Computed values

Crystal & Symmetry & Case & Theory & Remark & Result \\
\hline
Si$_2$N$_2$O & Cmc2$_1$ & oxygen-on-nitrogen antisite adjacent to hydrogen at an interstitial site, charge -1, spin 1/2, about C1 symmetry, nucleus: H with 1 Si at 1.47 Å, part of the defect, 2.75 Å from the atom with the most spin & r2SCAN on HSE06 geometries & this charge is never the stable one & A$_{iso}$(¹H) 66.4 MHz; ¹H anisotropic hyperfine constant b (A∥ = a + 2b) 3.91 MHz; net spin within the atom's Voronoi cell 0.083 electrons \\
α-Al$_2$O$_3$ & R-3c & aluminum-site silicon adjacent to hydrogen at an interstitial site, charge +1, spin 1/2, about C1 symmetry, nucleus: H with 2 Al at 1.91 to 1.96 Å and 6 O at 2.01 to 2.06 Å, part of the defect and with the most spin & PBEsol on HSE06 geometries & this charge is never the stable one & A$_{iso}$(¹H) 1274 MHz; ¹H anisotropic hyperfine constant b (A∥ = a + 2b) 8.08 MHz; net spin within the atom's Voronoi cell 0.612 electrons \\
α-quartz SiO2 & P3221 & As on Si's site next to interstitial H, charge -1, spin 1/2, about C1 symmetry, nucleus: H with 1 O at 0.97 Å, part of the defect, 2.55 Å from the atom with the most spin & HSE06 hybrid DFT & this charge is never the stable one & A$_{iso}$(¹H) -0.12 MHz; ¹H anisotropic hyperfine constant b (A∥ = a + 2b) 3.95 MHz; net spin within the atom's Voronoi cell 0.016 electrons \\
4H-SiC & P6$_3$mc & hydrogen at an interstitial site adjacent to hydrogen at an interstitial site, 4H polytype, charge -1, spin 1/2, about C1 symmetry, nucleus: H with 4 Si at 1.79 to 1.83 Å, part of the defect, 3.81 Å from the atom with the most spin & HSE06 hybrid DFT & this charge is never the stable one & A$_{iso}$(¹H) 18.1 MHz; ¹H anisotropic hyperfine constant b (A∥ = a + 2b) 1.11 MHz; net spin within the atom's Voronoi cell 0.009 electrons; s contribution to the site's PAW-sphere spin magnetisation 0.005 electrons \\